First-principles data

crystal; system; functional; remark; log10 equilibrium constant (25 °C)
formation of [MoO(HO2)(O2)2(H2O)]⁻ and H2O from [MoO(O2)2(OH)(H2O)]⁻ and H2O2 in aqueous media; ligand, in any protonation state: peroxide; r2SCAN-D4/SMD//B3LYP-D4 with 12 explicit outer waters; not checked against measurements, and ωB97M-V/SMD's mean absolute error on binding constants is 1.8 log units; 2.7
aqueous conversion of NbO(OH)3(H2O)2, NO3⁻ and H⁺ into NbO(NO3)(OH)2(H2O)2 plus H2O; ligand, in any protonation state: nitrate; ωB97M-V/SMD//B3LYP-D4 with 12 explicit outer waters plus a DLPNO-CCSD(T) correction found without them; not checked against measurements, and ωB97M-V/SMD's mean absolute error on binding constants is 1.8 log units; 2.8
aqueous complexation equilibrium MoO3(OH)⁻ + H⁺ + Cl⁻ = MoO3Cl⁻ + H2O; -; PBE0-D3(BJ)/SMD//B3LYP-D4 with no outer waters and a literature proton hydration energy; not checked against measurements, and ωB97M-V/SMD's mean absolute error on binding constants is 8.1 log units; 8.3
formation of [Ge(C2H3O2)(OH)3(H2O)] from [Ge(OH)4] and C2H4O2 in aqueous solution; ligand, in any protonation state: acetate; DLPNO-CCSD(T)/CBS//B3LYP-D4 plus ωB97M-V/SMD solvation with no outer waters; not checked against measurements, and ωB97M-V/SMD's mean absolute error on binding constants is 8.1 log units; -7.1